DFT results

SnMgAt<sub>4</sub> in C2/m, monoclinic, 2D slab, 2 ML / HSE06+D3 / cleaving energy: 0.14 J m⁻²
MnSeF in P3m1, sheet, 1 layer / r²SCAN+rVV10 / cleaving energy: 0.29 J m⁻²
Li<sub>2</sub>TeCl<sub>6</sub> in P-31m, trigonal, 2D slab, 2 ML / SevenNet-0+D3(BJ) (machine-learned potential) / cleaving energy: 0.18 J m⁻²
Hf2PtS3Se3 in Cm, sheet, 2 layers / HSE06+D3 / cleaving energy: 0.29 J m⁻²